Computed values

Crystal & Space group & Method & Result \\
\hline
Cu3Ge & #44 & r²SCAN & N_3d(E_F) of Cu in states/(eV·Cu atom) 0.085; N_4s(E_F) of Ge in states/(eV·Ge atom) 0.085; N_4p(E_F) of Ge in states/(eV·Ge atom) 0.30 \\
Mg4Pt2GeSi & P-6m2 & r²SCAN & atomic volume 17.2 Å³/atom \\